DFT results

Q: What does HISS give for the As6LaY5(010) surface (C2/m) (18.5 Å slab)?
A: The density of states within about 0.2 eV of the Fermi level is 0.103 states/eV per atom.

Task: estimate the HSE06 result for a (100)-oriented film of HfNbPd (thickness: approx. 8 Å, indexing: ordered cell).
Answer: density of states within about 0.2 eV of the Fermi level 0.579 states/eV per atom

Q: What does PBEsol give for MnP-type PdSi?
A: The density of states within about 0.2 eV of the Fermi level is 0.238 states/eV per atom.

Task: estimate the LDA result for MgNZr2 (R3m).
Answer: density of states within about 0.2 eV of the Fermi level 0.727 states/eV per atom and mean Fermi velocity 3.144 10⁵ m/s